First-principles data

monoclinic Ti3F6Br2Cl4 [#12] by r2SCAN+D3(BJ)-ATM (remark: doubtful: the cell and its end members may not have kept one structure) → E_mix (ref. TiF2Cl2 and TiF2Br2, both Cmmm) -0.021 meV per atom